Relaxed structures from a DFT study of Au on Al's site in GaAl3P4 (P-43m)

They can include metastable forms and reference structures, such as a clean host or a free molecule. Learned potentials proposed many of the starting structures, and made any amorphous part.

A periodic cell (Al17AuGa6P24), relaxed in r2SCAN:
48
Lattice="-5.4726 -5.4726 5.4726 -5.4726 5.4726 5.4726 -5.4726 0 -10.9453" pbc="T T T"
P -6.826 -1.314 -9.556
P -9.523 -1.352 -6.858
P -6.93 1.466 -6.745
Al -8.111 -2.731 -5.554
Ga -5.473 0.067 -5.473
Al -8.308 2.749 -5.393
P -9.491 -4.007 -4.197
P -6.815 -1.367 -4.125
P -9.624 1.31 -4.063
P -4.099 1.376 -4.071
Au -10.948 -2.752 -2.736
Al -13.67 -0.069 -2.742
Al -8.225 -0.069 -2.732
Al -2.739 -0.019 -2.735
Al -10.946 2.745 -2.737
Al -5.524 2.73 -2.75
P -4.095 -1.381 -1.356
P -12.267 1.31 -1.412
P -6.877 1.346 -1.376
P -9.592 4.158 -1.391
P -6.813 -4.086 -1.345
P -9.495 -1.469 -1.275
Ga -10.936 -0.073 -0.006
Ga -5.485 -0.01 -0.002
Al -8.233 2.753 -0.028
Al -8.135 -2.76 0.089
P -9.573 1.357 1.346
P -4.135 1.386 1.347
P -12.368 -1.351 1.387
P -6.801 -1.366 1.418
P -6.854 4.093 1.358
Al -5.425 -2.74 2.75
Al -8.212 0.003 2.737
Al -13.688 0.085 2.742
Al -2.729 0.084 2.73
Al -10.927 2.735 2.73
Al -5.496 2.734 2.743
P -6.85 -4.094 4.071
P -9.621 -1.369 4.056
P -6.85 1.357 4.127
P -4.137 4.105 4.122
Al -8.284 -2.759 5.385
Ga -5.474 -5.403 5.47
Ga -5.482 -0.072 5.475
Ga -10.935 -0.01 5.475
Al -8.189 2.753 5.503
P -6.927 -1.466 6.749
P -9.545 1.346 6.851

A periodic cell (Al17AuGa6P24, atomic moments summing to 1.1 μB), relaxed in r2SCAN:
48
Lattice="-5.4726 -5.4726 5.4726 -5.4726 5.4726 5.4726 -5.4726 0 -10.9453" pbc="T T T"
P -6.848 -1.346 -9.561
P -6.951 1.374 -6.783
Ga -10.948 -5.442 -5.454
Al -8.158 -2.73 -5.506
Ga -5.47 0.032 -5.496
Ga -10.95 -0.024 -5.448
Al -8.262 2.746 -5.439
P -9.464 -4.109 -4.163
P -6.823 -1.359 -4.117
P -9.601 1.361 -4.083
Al -8.192 0.006 -2.758
Au -10.944 -2.843 -2.749
Al -2.736 0 -2.735
Al -10.947 2.748 -2.737
P -9.53 -1.362 -1.374
P -4.102 -1.373 -1.374
P -12.291 1.363 -1.39
P -6.842 1.372 -1.374
P -9.571 4.125 -1.385
Al -8.192 -2.754 -0.007
Ga -10.945 -0.023 -0.023
Ga -5.478 -0.006 -0.005
Al -8.212 2.748 -0.012
P -9.567 -4.099 1.365
P -12.303 -1.384 1.361
P -6.85 -1.368 1.369
P -9.569 1.364 1.354
P -4.128 1.364 1.374
P -6.843 4.1 1.374
Al -10.937 -2.742 2.731
Al -5.485 -2.737 2.742
Al -13.648 0 2.725
Al -8.212 0.002 2.737
Al -2.767 0.003 2.749
Al -10.938 2.735 2.723
Al -5.485 2.733 2.75
P -6.853 -4.096 4.11
P -9.574 -1.371 4.103
P -4.115 -1.382 4.115
P -12.293 1.365 4.099
P -6.854 1.362 4.121
P -4.126 4.111 4.115
Al -8.23 -2.752 5.482
Ga -10.941 -0.005 5.476
Al -8.209 2.748 5.487
P -9.583 1.377 6.848
P -6.9 -1.357 6.852
Al -8.234 0.012 8.231

A periodic cell (Al17AuGa6P24, charge +2, atomic moments summing to 1.1 μB), relaxed in r2SCAN:
48
Lattice="-5.4726 -5.4726 5.4726 -5.4726 5.4726 5.4726 -5.4726 0 -10.9453" pbc="T T T"
P -6.842 -1.356 -9.567
P -9.556 -1.355 -6.854
P -6.902 1.398 -6.774
Al -8.146 -2.692 -5.529
Ga -5.416 0.019 -5.466
Al -8.273 2.782 -5.416
P -9.526 -4.073 -4.166
P -6.819 -1.363 -4.12
P -9.6 1.343 -4.089
P -4.105 1.377 -4.078
Al -8.193 -0.012 -2.773
Au -10.949 -2.726 -2.733
Al -13.702 -0.011 -2.702
Al -2.738 -0.02 -2.737
Al -10.947 2.746 -2.735
Al -5.498 2.727 -2.727
P -4.098 -1.373 -1.363
P -12.295 1.345 -1.382
P -6.863 1.346 -1.368
P -9.576 4.118 -1.381
P -9.523 -1.399 -1.299
Ga -10.97 -0.007 0.022
Ga -5.479 -0.017 -0.007
Ga -0.059 0.019 -0.015
Al -8.207 2.739 -0.01
Al -8.151 -2.791 0.061
P -12.337 -1.354 1.385
P -6.829 -1.366 1.382
P -9.557 1.358 1.358
P -4.134 1.378 1.359
P -6.847 4.1 1.365
Al -5.45 -2.743 2.725
Al -8.21 -0.014 2.737
Al -2.745 0.032 2.689
Al -10.921 2.732 2.732
Al -5.5 2.732 2.741
Al -13.67 0.034 2.781
P -6.844 -4.092 4.077
P -9.593 -1.369 4.087
P -12.285 1.38 4.115
P -6.861 1.356 4.118
P -4.132 4.108 4.119
Al -8.268 -2.789 5.412
Ga -5.449 -0.009 5.45
Ga -10.939 -0.017 5.476
Al -8.213 2.736 5.484
P -6.904 -1.396 6.777
P -9.561 1.347 6.841

A periodic cell (Al17AuGa6P24, charge +4), relaxed in r2SCAN:
48
Lattice="-5.4726 -5.4726 5.4726 -5.4726 5.4726 5.4726 -5.4726 0 -10.9453" pbc="T T T"
P -7.033 1.4 -6.835
Al -8.117 -2.529 -5.562
Ga -5.384 0.148 -5.614
Al -8.353 2.76 -5.425
P -6.676 -1.259 -4.209
P -9.663 1.334 -4.088
P -8.968 -3.502 -3.538
Al -8.095 0.09 -2.914
Al -2.775 -0.006 -2.773
Au -11.131 -2.71 -2.728
Al -5.473 2.725 -2.725
Al -10.947 2.751 -2.725
P -8.944 -2.017 -2.022
P -4.086 -1.342 -1.351
P -12.359 1.395 -1.371
P -6.879 1.364 -1.396
P -9.58 4.122 -1.394
Ga -5.518 -0.021 -0.043
Al -8.204 2.759 -0.027
Al -8.041 -2.896 0.073
Ga -11.238 0.289 0.299
P -9.581 -4.061 1.341
P -12.36 -1.4 1.376
P -6.859 -1.361 1.352
P -1.458 -1.394 1.446
P -4.218 1.346 1.359
P -9.522 1.359 1.357
P -6.865 4.094 1.378
Al -5.507 -2.736 2.729
Al -2.88 0.009 2.701
Al -5.563 2.686 2.746
Al -10.851 2.782 2.722
Al -8.227 -0.052 2.759
Al -13.547 -0.058 2.899
P -6.911 -4.063 4.09
P -9.583 -1.408 4.102
P -4.187 -1.346 4.13
P -12.099 1.32 4.139
P -6.913 1.329 4.146
P -4.189 4.096 4.131
Ga -5.866 5.199 5.23
Al -8.333 -2.813 5.479
Ga -10.865 -0.075 5.55
Ga -5.555 -0.041 5.522
Al -8.27 2.704 5.493
P -7.056 -1.366 6.865
P -9.603 1.372 6.894
Al -8.329 0.032 8.288

A periodic cell (Al17AuGa6P24, charge +4, atomic moments summing to 1.1 μB), relaxed in r2SCAN with forces of up to 0.13 eV/Å left:
48
Lattice="-5.4726 -5.4726 5.4726 -5.4726 5.4726 5.4726 -5.4726 0 -10.9453" pbc="T T T"
P -6.891 -1.38 -9.519
P -6.984 1.357 -6.723
Al -8.129 -2.529 -5.533
Ga -5.385 0.09 -5.512
Al -8.341 2.749 -5.396
P -6.699 -1.305 -4.14
P -9.668 1.322 -4.072
P -9.101 -3.49 -3.555
Al -8.143 0.041 -2.859
Al -2.755 -0.011 -2.765
Au -11.265 -2.689 -2.728
Al -10.951 2.746 -2.714
Al -5.498 2.725 -2.722
P -9.063 -2.033 -1.946
P -6.884 1.346 -1.387
P -12.373 1.396 -1.364
P -9.597 4.117 -1.366
P -4.076 -1.344 -1.348
Ga -5.501 -0.019 -0.036
Al -8.203 2.749 -0.029
Al -8.057 -2.895 0.079
Ga -11.252 0.287 0.306
P -6.847 -1.366 1.349
P -4.169 1.359 1.344
P -9.576 -4.071 1.376
P -12.389 -1.383 1.401
P -9.527 1.359 1.355
P -6.861 4.094 1.363
Al -5.471 -2.726 2.714
Al -8.219 -0.047 2.741
Al -2.808 0.04 2.701
Al -5.528 2.698 2.715
Al -10.853 2.762 2.745
Al -13.614 -0.029 2.888
P -6.872 -4.066 4.069
P -9.595 -1.394 4.076
P -4.151 -1.327 4.104
P -12.14 1.325 4.132
P -6.901 1.363 4.098
P -4.141 4.079 4.107
Ga -5.814 5.202 5.205
Al -8.311 -2.8 5.427
Ga -5.527 0.014 5.443
Ga -10.873 -0.082 5.537
Al -8.245 2.715 5.483
P -7.017 -1.324 6.746
P -9.586 1.366 6.866
Al -8.285 0.017 8.251

A periodic cell (Al17AuGa6P24, charge -2), relaxed in r2SCAN:
48
Lattice="-5.4726 -5.4726 5.4726 -5.4726 5.4726 5.4726 -5.4726 0 -10.9453" pbc="T T T"
Al -8.188 -0.012 -8.173
P -9.575 -1.395 -6.838
P -6.861 1.318 -6.816
Al -8.216 -2.79 -5.463
Ga -5.522 -0.02 -5.484
Al -8.187 2.683 -5.499
P -9.54 -4.155 -4.147
P -6.856 -1.399 -4.082
P -4.101 1.35 -4.12
P -9.576 1.36 -4.104
P -12.302 4.099 -4.11
Au -10.935 -2.757 -2.748
Al -5.486 -2.743 -2.725
Al -8.226 -0.017 -2.709
Al -2.732 0.003 -2.743
Al -10.939 2.715 -2.744
P -4.102 -1.372 -1.371
P -12.301 1.357 -1.385
P -6.823 1.38 -1.379
P -9.574 4.098 -1.379
P -9.544 -1.343 -1.34
Al -8.228 -2.709 -0.016
Ga -16.353 -0.021 -0.008
Ga -10.91 -0.018 -0.022
Ga -5.468 0.002 0.002
Al -8.21 2.738 -0.013
P -12.301 -1.392 1.349
P -6.833 -1.376 1.38
P -9.577 1.388 1.38
P -4.077 1.356 1.357
P -6.833 4.103 1.358
Al -10.934 -2.739 2.707
Al -5.471 -2.741 2.75
Al -13.688 -0.01 2.685
Al -8.201 0.015 2.728
Al -5.447 2.73 2.708
P -6.832 -4.124 4.104
P -9.571 -1.375 4.076
P -12.326 1.358 4.102
P -6.827 1.389 4.077
Al -8.178 -2.71 5.472
Ga -10.938 0 5.454
Ga -5.49 -0.018 5.475
Al -8.194 2.738 5.471
P -6.858 -1.343 6.792
P -9.582 1.379 6.835
Al -8.177 -0.018 8.162
P -9.547 -1.4 9.536

A periodic cell (Al17AuGa6P24, charge -1, atomic moments summing to 0.6 μB), relaxed in r2SCAN:
48
Lattice="-5.4726 -5.4726 5.4726 -5.4726 5.4726 5.4726 -5.4726 0 -10.9453" pbc="T T T"
P -6.821 -1.344 -9.576
Al -8.193 0.033 -8.202
P -9.542 -1.377 -6.851
P -6.9 1.386 -6.78
Al -8.155 -2.766 -5.517
Ga -5.494 0.024 -5.48
Al -8.248 2.71 -5.444
P -9.503 -4.093 -4.183
P -6.829 -1.389 -4.108
P -9.599 1.328 -4.084
P -4.095 1.359 -4.097
Al -5.491 2.726 -2.763
Au -10.936 -2.764 -2.748
Al -8.22 -0.05 -2.724
Al -2.729 -0.014 -2.745
Al -10.939 2.728 -2.745
P -4.094 -1.379 -1.367
P -12.278 1.327 -1.407
P -6.846 1.358 -1.38
P -9.582 4.127 -1.388
P -9.51 -1.409 -1.306
Al -8.174 -2.738 0.038
Ga -16.38 0.022 -0.016
Ga -10.915 -0.048 -0.018
Ga -5.474 -0.01 -0.002
Al -8.216 2.744 -0.027
P -4.102 1.37 1.345
P -12.33 -1.375 1.362
P -6.813 -1.375 1.4
P -9.568 1.372 1.358
P -6.836 4.093 1.353
Al -5.442 -2.744 2.747
Al -13.682 0.032 2.711
Al -8.204 0.006 2.73
Al -10.937 2.728 2.736
Al -5.468 2.725 2.723
P -6.838 -4.113 4.081
P -9.595 -1.377 4.06
P -12.304 1.37 4.112
P -6.837 1.37 4.1
P -4.101 4.081 4.089
Al -8.23 -2.737 5.42
Ga -10.933 -0.008 5.459
Ga -5.484 -0.049 5.471
Al -8.189 2.744 5.484
P -6.895 -1.406 6.763
P -9.561 1.36 6.838
Al -8.185 -0.048 8.177

A periodic cell (Al17AuGa6P24, charge +1, atomic moments summing to 1.7 μB), relaxed in r2SCAN:
48
Lattice="-5.4726 -5.4726 5.4726 -5.4726 5.4726 5.4726 -5.4726 0 -10.9453" pbc="T T T"
P -6.884 1.321 -6.793
Al -8.201 -2.709 -5.488
Ga -5.443 -0.019 -5.456
Al -8.22 2.762 -5.456
P -9.544 -4.146 -4.148
P -6.846 -1.373 -4.097
P -9.578 1.371 -4.105
P -4.107 1.369 -4.096
Al -8.193 0.022 -2.758
Au -10.949 -2.735 -2.733
Al -13.698 0.021 -2.714
Al -2.738 -0.006 -2.737
Al -10.948 2.738 -2.736
Al -5.473 2.733 -2.729
P -4.102 -1.372 -1.372
P -12.317 1.374 -1.365
P -6.841 1.367 -1.362
P -9.577 4.093 -1.366
P -9.541 -1.325 -1.323
Al -8.195 -2.764 0.017
Ga -10.97 0.021 0.021
Ga -5.472 -0.012 -0.005
Ga -0.034 -0.017 -0.019
Al -8.204 2.735 0.004
P -12.314 -1.364 1.378
P -6.844 -1.366 1.368
P -9.569 1.372 1.374
P -4.116 1.368 1.367
P -6.843 4.103 1.371
Al -5.474 -2.741 2.727
Al -8.21 -0.006 2.736
Al -2.745 -0.009 2.703
Al -10.942 2.734 2.741
Al -5.48 2.735 2.732
Al -13.676 -0.008 2.77
P -6.843 -4.102 4.095
P -9.575 -1.368 4.102
P -4.107 -1.366 4.096
P -12.306 1.367 4.108
P -6.851 1.37 4.099
P -4.103 4.1 4.099
Ga -5.449 0.021 5.449
Al -8.225 -2.764 5.457
Ga -10.946 -0.012 5.475
Al -8.216 2.733 5.469
P -6.879 -1.324 6.794
P -9.578 1.366 6.834
P -6.845 4.094 6.839

A periodic cell (Al17AuGa6P24, charge +3, atomic moments summing to 0.5 μB), relaxed in r2SCAN:
48
Lattice="-5.4726 -5.4726 5.4726 -5.4726 5.4726 5.4726 -5.4726 0 -10.9453" pbc="T T T"
P -6.849 -1.36 -9.564
P -6.93 1.39 -6.806
Al -8.139 -2.691 -5.533
Ga -10.915 -0.012 -5.483
Ga -5.397 0.015 -5.49
Al -8.271 2.785 -5.421
P -9.492 -4.082 -4.14
P -6.811 -1.358 -4.139
P -9.595 1.348 -4.096
Al -8.158 0.014 -2.801
Au -10.947 -2.769 -2.741
Al -13.729 0.018 -2.683
Al -2.734 -0.021 -2.741
Al -10.943 2.743 -2.741
Al -5.468 2.716 -2.734
P -9.517 -1.383 -1.366
P -4.093 -1.378 -1.374
P -12.291 1.352 -1.385
P -6.849 1.358 -1.375
P -9.565 4.112 -1.392
Al -8.147 -2.808 0.02
Ga -10.97 -0.011 -0.001
Ga -5.48 -0.026 -0.023
Ga -0.07 0.015 0.002
Al -8.201 2.732 -0.011
P -9.563 -4.097 1.369
P -12.306 -1.371 1.368
P -6.839 -1.369 1.358
P -9.548 1.348 1.351
P -4.153 1.365 1.365
P -6.845 4.095 1.37
Al -5.473 -2.752 2.723
Al -8.21 -0.03 2.733
Al -2.778 -0.001 2.683
Al -10.916 2.731 2.713
Al -13.631 -0.003 2.78
Al -5.501 2.729 2.753
P -6.85 -4.092 4.097
P -9.58 -1.373 4.105
P -4.106 -1.372 4.101
P -6.864 1.343 4.117
P -12.264 1.367 4.098
P -4.132 4.115 4.129
Al -8.268 -2.806 5.445
Ga -10.937 -0.025 5.484
Al -8.213 2.729 5.476
P -6.905 -1.378 6.836
P -9.572 1.36 6.838

A periodic cell (Al17AuGa6P24, charge +3, atomic moments summing to 1.6 μB), relaxed in r2SCAN:
48
Lattice="-5.4726 -5.4726 5.4726 -5.4726 5.4726 5.4726 -5.4726 0 -10.9453" pbc="T T T"
P -6.886 -1.394 -9.521
P -7 1.262 -6.709
Al -8.166 -2.56 -5.48
Ga -5.366 0.048 -5.501
Al -8.302 2.737 -5.413
P -6.697 -1.324 -4.147
P -9.641 1.338 -4.075
P -9.2 -3.53 -3.537
Al -8.123 0.02 -2.869
Al -2.752 -0.004 -2.77
Au -11.38 -2.713 -2.706
Al -10.94 2.743 -2.709
Al -5.479 2.725 -2.728
P -9.18 -1.939 -1.944
P -4.077 -1.346 -1.363
P -6.865 1.342 -1.394
P -12.376 1.415 -1.352
P -9.564 4.107 -1.376
Al -8.089 -2.853 0.007
Ga -5.488 -0.014 -0.028
Al -8.183 2.742 -0.03
Ga -11.223 0.263 0.271
P -6.86 -1.364 1.335
P -9.561 -4.063 1.356
P -12.369 -1.381 1.394
P -9.523 1.362 1.354
P -4.146 1.355 1.358
P -6.845 4.099 1.364
Al -5.499 -2.729 2.708
Al -8.212 -0.042 2.739
Al -2.821 -0.009 2.722
Al -10.873 2.75 2.747
Al -5.512 2.71 2.715
Al -13.6 0.001 2.879
P -6.873 -4.074 4.085
P -9.58 -1.396 4.086
P -4.171 -1.362 4.115
P -12.146 1.323 4.14
P -6.886 1.372 4.09
P -4.119 4.088 4.108
Ga -5.784 5.216 5.235
Ga -5.507 0.035 5.443
Al -8.279 -2.777 5.458
Ga -10.872 -0.065 5.522
Al -8.242 2.717 5.471
P -7.006 -1.255 6.748
P -9.593 1.383 6.862
Al -8.28 0.051 8.249

A periodic cell (Al35AuGa12P48, atomic moments summing to 1.1 μB), relaxed in r2SCAN:
96
Lattice="5.4726 10.9453 5.4726 5.4726 5.4726 -10.9453 -5.4726 10.9453 -5.4726" pbc="T T T"
Al -0.001 13.686 -13.681
Al 2.752 16.417 -13.663
Al 2.735 21.867 -13.673
P 1.365 15.054 -12.311
Ga 5.455 10.947 -10.957
Ga 5.469 5.501 -10.931
Al 2.732 13.682 -10.949
Ga 0.001 16.43 -10.944
Al 2.778 19.135 -10.903
P 4.015 9.599 -9.661
P 1.351 12.328 -9.579
P 6.839 12.294 -9.57
P 4.109 15.036 -9.574
P -1.383 15.055 -9.576
P 1.375 17.777 -9.563
P 4.122 20.528 -9.559
Au 5.448 8.324 -8.243
Al 2.719 10.945 -8.232
Al -0.012 13.694 -8.209
Al 5.474 13.664 -8.206
Al 2.741 16.402 -8.206
Al 8.213 16.411 -8.203
Al 0.001 19.145 -8.207
Al 5.469 19.146 -8.212
Al 2.735 21.889 -8.209
P 6.812 20.532 -6.87
P 4.093 6.829 -6.822
P 6.915 9.547 -6.772
P 1.362 9.58 -6.85
P -1.377 12.317 -6.841
P 4.104 12.291 -6.85
P 1.372 15.041 -6.837
P 6.841 15.041 -6.842
P 4.099 17.783 -6.843
P 9.57 17.795 -6.845
P 1.367 20.519 -6.844
P 4.094 23.269 -6.845
Al -2.739 8.215 -5.472
Al 2.735 8.227 -5.479
Ga 5.483 10.923 -5.481
Ga 0 10.95 -5.475
Al -2.736 13.696 -5.463
Al 2.743 13.665 -5.477
Al 8.212 13.681 -5.471
Ga 0.005 16.416 -5.47
Ga 5.471 16.413 -5.475
Al 2.734 19.151 -5.474
Al 8.165 19.163 -5.512
Ga 5.464 21.896 -5.478
P 1.369 6.844 -4.109
P -1.364 9.58 -4.111
P 4.109 9.572 -4.103
P -4.07 12.3 -4.09
P 1.377 12.308 -4.101
P 6.845 12.315 -4.105
P -1.359 15.046 -4.098
P 4.1 15.045 -4.109
P 9.579 15.058 -4.106
P 1.371 17.788 -4.098
P 6.832 17.793 -4.111
P 4.098 20.524 -4.107
Al 8.209 16.43 -2.752
Al 0 2.736 -2.736
Al 2.73 5.475 -2.735
Al 0.005 8.218 -2.74
Al 2.742 10.937 -2.733
Al 0.01 13.675 -2.732
Al 5.471 13.681 -2.743
Al 2.736 16.412 -2.736
Al 0 19.157 -2.732
Al 5.464 19.154 -2.739
Al 2.732 21.892 -2.737
P 1.365 4.104 -1.366
P 4.102 6.836 -1.367
P -1.373 6.855 -1.385
P 1.378 9.568 -1.361
P -1.35 12.31 -1.358
P 4.104 12.316 -1.371
P 1.372 15.047 -1.366
P 6.838 15.058 -1.374
P -1.371 17.787 -1.371
P 4.097 17.79 -1.371
P 1.365 20.533 -1.364
Al 2.736 8.193 0.01
Ga 0.011 10.935 0.01
Ga 5.472 10.942 -0.001
Al 2.74 13.679 0.003
Al 8.201 13.687 -0.004
Ga 0.002 16.419 0
Ga 5.468 16.421 -0.001
P 4.103 9.573 1.37
P 1.379 12.31 1.374
P 6.839 12.316 1.367
P 4.104 15.051 1.37
P 1.368 17.794 1.366
Al 2.732 16.421 2.732

A periodic cell (Al35AuGa12P48, charge +2, atomic moments summing to 1.1 μB), relaxed in r2SCAN:
96
Lattice="5.4726 10.9453 5.4726 5.4726 5.4726 -10.9453 -5.4726 10.9453 -5.4726" pbc="T T T"
Al 2.746 16.407 -13.659
P 1.368 15.032 -12.313
P 4.099 23.256 -12.311
Ga 0.001 10.947 -10.945
Al 2.746 13.687 -10.935
Ga 0.031 16.406 -10.932
Ga 5.472 16.429 -10.941
Al 2.746 19.143 -10.931
P 4.099 9.607 -9.599
P 1.373 12.31 -9.573
P 6.845 12.338 -9.571
P -1.375 15.04 -9.573
P 4.103 15.059 -9.577
P 1.366 17.789 -9.567
P 4.107 20.525 -9.575
Au 5.494 8.192 -8.201
Al 2.736 10.971 -8.175
Al 0.006 13.692 -8.196
Al 5.474 13.707 -8.205
Al 2.742 16.424 -8.201
Al 0.005 19.161 -8.2
Al 5.477 19.158 -8.206
Al 2.739 21.886 -8.207
Al 5.474 24.614 -8.213
P 4.084 6.794 -6.814
P 1.364 9.583 -6.846
P 6.852 9.619 -6.8
P -1.383 12.306 -6.839
P 4.106 12.34 -6.836
P 1.37 15.056 -6.838
P 6.844 15.061 -6.839
P 4.102 17.798 -6.842
P 1.37 20.525 -6.839
P 6.848 20.531 -6.84
P 4.104 23.259 -6.844
Al 2.74 8.256 -5.471
Ga -0.001 10.959 -5.464
Ga 5.448 10.987 -5.451
Al -2.735 13.718 -5.48
Al 2.731 13.7 -5.46
Al 8.2 13.681 -5.484
Ga 0 16.428 -5.474
Ga 5.468 16.427 -5.479
Al 8.206 19.141 -5.486
Al 2.733 19.159 -5.471
P 1.377 6.839 -4.118
P -1.367 9.574 -4.113
P 4.112 9.586 -4.094
P -4.098 12.255 -4.145
P 1.371 12.32 -4.102
P 6.851 12.323 -4.094
P -1.368 15.049 -4.099
P 9.58 15.034 -4.111
P 4.108 15.062 -4.104
P 1.37 17.787 -4.103
P 6.838 17.798 -4.106
P 4.104 20.527 -4.107
Al 8.198 16.409 -2.778
Al -0.013 19.149 -2.754
Al -2.732 5.474 -2.739
Al 2.75 5.489 -2.743
Al 0.016 8.229 -2.738
Al 2.739 10.962 -2.731
Al 0.005 13.685 -2.732
Al 5.468 13.693 -2.741
Al 2.732 16.419 -2.734
Al 5.465 19.162 -2.74
Al 2.727 21.891 -2.748
P 1.364 4.11 -1.379
P -1.363 6.844 -1.372
P 4.101 6.848 -1.367
P 1.37 9.59 -1.367
P -1.372 12.322 -1.374
P 4.108 12.326 -1.367
P 1.367 15.053 -1.37
P 6.845 15.056 -1.369
P 4.102 17.794 -1.377
P 1.367 20.507 -1.383
Ga 0.045 5.513 -0.017
Al 2.744 8.229 -0.007
Ga 5.474 10.952 -0.007
Al 2.737 13.692 -0.003
Al 8.211 13.68 -0.01
Ga 0 16.416 0
Ga 5.468 16.428 -0.012
Al 2.733 19.152 -0.002
P 4.103 9.587 1.367
P 1.369 12.326 1.364
P 6.84 12.319 1.364
P 4.107 15.059 1.361
P 1.372 17.785 1.366
Al 2.742 5.492 2.71
Al 2.727 10.951 2.725
Al 5.471 13.69 2.718
P 4.104 12.321 4.087
Ga 5.44 10.923 5.436

A periodic cell (Al35AuGa12P48, charge -2), relaxed in r2SCAN:
96
Lattice="5.4726 10.9453 5.4726 5.4726 5.4726 -10.9453 -5.4726 10.9453 -5.4726" pbc="T T T"
Al 2.735 10.941 -13.679
Al 0.002 13.696 -13.682
P 1.364 15.062 -12.315
P 4.082 17.785 -12.323
Al 2.722 13.684 -10.959
Ga -0.054 16.424 -10.959
Al 2.713 19.185 -10.962
Al 2.762 8.238 -10.928
Ga 0.012 10.944 -10.948
Ga 5.422 10.931 -10.937
Al -2.735 13.676 -10.938
Ga 5.466 21.894 -10.946
P 4.078 9.603 -9.609
P 1.367 12.324 -9.578
P 6.837 12.301 -9.578
P -1.379 15.029 -9.552
P 4.101 15.044 -9.58
P 1.365 17.781 -9.589
P 6.837 17.777 -9.568
P 4.111 20.518 -9.57
Al 2.756 5.472 -8.165
Al 0.025 8.198 -8.21
Au 5.475 8.206 -8.214
Al -2.718 10.935 -8.212
Al 2.754 10.922 -8.248
Al 8.19 10.924 -8.174
Al -0.003 13.665 -8.219
Al 5.471 13.666 -8.211
Al 2.723 16.414 -8.223
Al 5.474 19.164 -8.21
Al 2.739 21.89 -8.212
P -1.349 12.307 -6.857
P 4.106 17.776 -6.855
P 6.838 20.514 -6.852
P 4.072 6.81 -6.816
P 1.386 9.566 -6.843
P 6.869 9.603 -6.811
P 4.104 12.302 -6.846
P 1.367 15.036 -6.849
P 6.841 15.043 -6.843
P 9.579 17.776 -6.831
P 1.366 20.515 -6.845
P 4.106 23.26 -6.846
Ga 0.008 5.472 -5.458
Al -2.728 8.203 -5.476
Al 2.753 8.161 -5.484
Ga -5.416 10.946 -5.466
Ga 0.007 10.93 -5.486
Ga 5.519 10.931 -5.484
Al -2.75 13.632 -5.462
Al 2.741 13.664 -5.483
Al 8.223 13.688 -5.459
Ga -0.009 16.399 -5.475
Ga 5.484 16.42 -5.463
Al 2.743 19.144 -5.482
P 1.366 6.835 -4.075
P -1.35 9.56 -4.112
P 4.105 9.572 -4.116
P -4.072 12.279 -4.137
P 1.371 12.309 -4.101
P 6.846 12.336 -4.083
P -1.381 15.042 -4.106
P 4.101 15.038 -4.104
P 9.584 15.061 -4.106
P 1.371 17.777 -4.116
P 6.863 17.778 -4.1
P 4.114 20.506 -4.111
Al 5.47 8.2 -2.754
Al -2.754 10.947 -2.782
Al 0.001 2.726 -2.716
Al 2.722 5.448 -2.723
Al -0.009 8.197 -2.742
Al 2.738 10.923 -2.746
Al -0.019 13.671 -2.741
Al 5.472 13.678 -2.722
Al 2.736 16.409 -2.738
Al 0.014 19.145 -2.742
P 1.363 4.095 -1.351
P 4.1 6.838 -1.374
P -1.383 6.861 -1.388
P 1.363 9.567 -1.372
P 4.087 12.31 -1.373
P 1.364 15.04 -1.374
P 6.823 15.032 -1.355
P -1.362 17.803 -1.378
P 4.107 17.779 -1.376
P 1.388 20.497 -1.4
Al 2.724 8.192 0.003
Ga -0.013 10.949 -0.012
Ga 5.468 10.942 -0.001
Al 2.728 13.674 0.007
P 4.103 9.564 1.365
P 6.842 12.305 1.373
P 4.103 15.038 1.372
P 1.37 17.787 1.37
Al 2.748 10.941 2.747
